Simulation summary

CoB (space group Pnma) (r2SCAN structure, axes b < c < a) was studied in LAK (remark: it has a gap, or nearly one, in some functional, so may be no metal), where its ρ₀λ product along a (constant mean free path approximation) equals 128 ×10⁻¹⁶ Ω m², its (ρ₀λ)_b, constant mean free path equals 131 ×10⁻¹⁶ Ω m², its product of bulk resistivity and electron mean free path for current along c, with constant mean free path equals 139 ×10⁻¹⁶ Ω m² and its resistivity-mean free path product ρλ in the constant-λ approximation (from the orientationally averaged conductivity) equals 133 ×10⁻¹⁶ Ω m².
the first transition state for Ge-O bond cleavage by HF with H3O⁺ in the GeO2 cluster model Ge(OH)2F-OGe(OH)3 in water (3 further explicit waters, etchant at 1 mol/L, its parts already together, associative path; at this point: Ge-F forms) was studied in B3LYP-D4/C-PCM, where its length of the Ge–O bond to the leaving group equals 1.751 Å, its magnitude of the imaginary vibrational frequency equals 78 cm^-1, its forming Ge–F bond distance equals 2.677 Å and its angle between the forming bond and the leaving-group bond equals 83 deg.
Within HSE06 on r²SCAN geometries, a Ga atom (bonded to 4 O; 3.67 Å from the defect) at an O vacancy holding one H (charge -1; as H on metal; the missing O was bonded to 4 Ga; nearest metals Ga at 1.2 Å, Ga at 1.5 Å, Ga at 3.2 Å, Ga at 3.4 Å and Ga at 3.4 Å) in amorphous Ga2O3 (remark: such values missed their lab check; a learned potential made the glass; metals trap two of the electrons, and in HSE06 such forms are almost never as stable as charge +1) is found to have a C_Q(⁷¹Ga) of 15.7 MHz.
An O atom (bonded to 2 In and 1 Ga; to 3 In and 1 Ga without the defect; 2.87 Å from the defect) at an O vacancy holding one H (charge +1; as H on metal; the missing O was bonded to 1 In and 3 Zn; nearest metals Zn at 1.9 Å, Zn at 2.3 Å, In at 2.6 Å, Zn at 2.9 Å and Ga at 3.2 Å) in a-InGaZnO4 (cooling rate 270 K/ps) was studied in LAK on r²SCAN geometries (remark: such values missed their lab check; a learned potential made the glass; includes a lasting rearrangement of the glass), where its oxygen-17 quadrupolar coupling C_Q equals 5.06 MHz.
the homogeneous gas reaction MoO2Br2 + NH3 → Mo(NH2O)(OH)Br2 (addition route) was studied in ωB97M-V//ωB97X-D3(BJ) (remark: not checked against measurements; part of the path wasn't followed, so the barrier may be higher), where its TS enthalpy at 298 K vs. separated reactants (triplet path, step 1 of 2) equals 265.2 kJ mol⁻¹.
Within HSE06, Os incorporated on the Si sublattice (Os_Si) in quartz (SiO2) (space group P3_221) (charge +1, spin 1/2, about C2 symmetry, nucleus: Os with 4 O at 1.80 to 1.83 Å, part of the defect and with the most spin) (remark: transition-metal guests' couplings missed their lab check; much of the isotropic part may be the PAW potential's error; the PAW potential made test molecules' isotropic parts too large; the orbital term is left out, and may be large; the isotropic part lacks core polarization; in a test radical the isotropic part was over 25% off the all-electron value) is found to have an isotropic hyperfine parameter a of ¹⁸⁹Os of -469 MHz.
Si randomly substituted for Ir in cubic Ir (space group Fm-3m) (concentration of 2.9 per 100 host sites, no thermal vibrations, isotropic average) was studied in PBEsol + Kubo-Greenwood (remark: not checked against measurements), where its electrical resistivity in the T → 0 limit equals 12.4 uOhm cm and its concentration-normalised residual resistivity of the defects equals 4.3 μΩ cm per % of sites.
A N–Si defect pair (N_Ge–Si_Ge) in Ge (at the measured lattice, charge +1, C3v symmetry, local vibrational mode: the highest of 4, shared by the defect's N and Si) was studied in r²SCAN, where its change in harmonic wavenumber when the defect's silicon-28 atom is replaced by silicon-30 equals -3.7 cm^-1 and its Δω_harm (¹⁴N → ¹⁵N at the defect N) equals -12.3 cm^-1.